First-principles data

Crystal  Symmetry  System  Method  Remark  Result
Si-N bond breaking by H2O (H₂SO₄-assisted, aqueous, Si3N4 cluster model Si(NH₂)₃-NHSiH₃)  -  3 additional explicit water molecules, 1 M preassociated etchant, associative pathway  r²SCAN-D4/SMD//B3LYP-D4  this method missed its lab check  reactant-complex free energy at 25 °C, referenced to the free reactants -38.6 kJ mol⁻¹; free energy of the Si–O bond-forming transition state TS1 relative to the isolated reactants at 25 °C -29.7 kJ mol⁻¹; Gibbs free energy of the first intermediate (adduct) relative to the separated reactants at 25 °C -65.5 kJ mol⁻¹; ΔG(IM2) relative to isolated reactants (adduct, T = 25 °C) -97.1 kJ mol⁻¹; ΔG(TS3, H transfer) vs. separated reactants at 25 °C -94.7 kJ mol⁻¹; Gibbs free energy of the third intermediate (adduct) relative to the separated reactants at 25 °C -108.4 kJ mol⁻¹
a-SiO₂ (4.1 OH/nm²)  -  Mo(CO)6 adsorbed on a full inhibitor layer of 2,2,6,6-tetramethyl-3,5-heptanedione (enol) (bound by Hthd + OH* → C11H19O2* + H2O; 1.4 per nm²), less one molecule per cell,, 1.45 nm² supercell  transition-state theory on optB88-vdW//r²SCAN+rVV10  not checked against measurements; one patch of a glass that a learned potential made; the slab has a lower form; with estimated vibrations  molecular desorption activation energy from the local Arrhenius slope at 250 °C 0.94 eV; log10 k_des (k_des in s⁻¹) for desorption of the intact molecule at 150 °C 5.2; log10 k_des (k_des in s⁻¹) for desorption of the intact molecule at 250 °C 7.4; log10 k_des (k_des in s⁻¹) for desorption of the intact molecule at 350 °C 8.8
dissociation of adsorbed Ru(OH) into adsorbed RuO and H on Ru(101̄5)  -  -  optB88-vdW//rev-vdW-DF2  the same calculation in rev-vdW-DF2 missed its lab check  activation energy (Ea) relative to the adsorbed reactant state 1.04 eV
one O atom filling a single Pt vacancy 4.0 Å beneath the Si-terminated (011) facet of PtSi  -  lattice constants ordered b < a < c, oxygen displaced from the site upon relaxation  rev-vdW-DF2  -  O height above the topmost atoms of the clean surface -4.54 Å; deviation of the oxygen atom from the regular lattice position 1.14 Å; d_min(O–Si) 1.76 Å; AIM atomic charge q_O -1.67 e; maximum host-atom displacement Δr_max 0.31 Å
SiC (polytype 3C, space group F-43m, dopant In, C-site dopant occupancy 3.7%, concentration 1.8×10²¹ cm⁻³)  -  neutral dopants in a periodic supercell, undoped r2SCAN lattice parameters, without SOC  r2SCAN  not checked against measurements  atom-projected weight of In at the conduction band edge EC 7.4 %; exchange splitting of the conduction band minimum (minority minus majority spin) 0.011 eV
hafnon (HfSiO₄)  -  vacancy-vacancy pair (v_O–v_O), ground-state configuration in each charge state  r2SCAN  not checked against measurements  relaxation volume at charge +1, Fermi level at the top of the valence band -3.1 Å³; V_rel (q = +1, EF = CBM) 0.9 Å³
reaction In(O₂CH)₂(g) → In(O₂CH)(g) + O₂CH(g)  -  -  ωB97M-V//ωB97X-D3(BJ)  not checked against measurements  BDE at 0 K 2.23 eV
polar dissociation of an isolated C₂HF molecule to C₂H⁺ and F⁻ by electron impact  -  parent molecule: fluoroacetylene  B2GP-PLYP-D3(BJ)//ωB97X-D3(BJ)  not checked against measurements  thermodynamic energy threshold E_thr at 0 K 13.75 eV
Ta(NMe2)5 adsorbed on Si(100)-(2×1), with one Cl on each dimer atom  -  coverage 0.85 per nm², intact  HSE06-D3//r²SCAN+rVV10  not checked against measurements; the gap nearly closes, so it's sensitive to the cell and method  adsorption energy (negative if bound) -0.75 eV
the aqueous cleavage of the Si-N bond of SiCl(OH)2-NHSiH3 (a cluster model of nitride with leftover Cl) by OH⁻  -  3 further explicit waters, etchant at 1 mol/L, associative path  ωB97M-V/C-PCM//B3LYP-D4  this method missed its lab check; a lower path may exist; ωB97M-V's Si-N barriers are far below those from measured etch rates  ΔG‡(25 °C, largest rise from reactants or any earlier minimum) 77.5 kJ mol⁻¹; log10 of the Eyring rate constant per bond (s⁻¹) at 25 °C and 1 M etchant -0.8
gaseous P(iPr)Cl2  -  name: dichloro(isopropyl)phosphine  PBE0-D3(BJ)//ωB97X-D3(BJ)  -  vertical ionization potential 9.20 eV
bixbyite In₂O₃  Ia3̄  vacancy-F pair (v_In–F_O), charge -1, spin 1/2, on the In site with 6 O at a mean 2.19 Å, about C1 symmetry, nucleus: O with 3 In at 2.17 to 2.28 Å, with the most spin  r²SCAN on HSE06 geometries  this charge is never the stable one; in a test radical the isotropic part was over 25% off the all-electron value  isotropic ¹⁷O HFCC -96.5 MHz; ¹⁷O dipolar hyperfine coupling T (A∥ = a_iso + 2T) -119 MHz